DFT results

PW6B95-D3(BJ)//ωB97X-D3(BJ) run on gas-phase proton-transfer reaction GeCl3OCH3 + CH3OH → GeCl2(OCH3)2 + HCl finished: ΔH of reaction at 298 K = 21.8 kJ/mol
r2SCAN-D4//ωB97X-D3(BJ) run on gas-phase proton-transfer reaction Sn(CH3)4 + N2H4 → Sn(NH2NH)(CH3)3 + CH4 finished: ΔH of reaction at 298 K = -26.7 kJ/mol
PBE0-D3(BJ)//ωB97X-D3(BJ) run on gas-phase HBr activation by Rh(CH2CHCH2)(CO)2 through oxidative addition to yield RhH(CH2CHCH2)Br(CO)2 (remark: the same calculation in ωB97M-V missed its lab check on transition metals' reaction enthalpies; the path may end in a higher isomer of the product) finished: ΔH of reaction at 298 K = -43.8 kJ/mol
PW6B95-D3(BJ)//ωB97X-D3(BJ) run on gas-phase ligand-exchange reaction TaH2(CH3O)3 + SiH4 → TaH3(CH3O)2 + SiH3OCH3 (remark: not checked against measurements) finished: ΔH of reaction at 298 K = 63.0 kJ/mol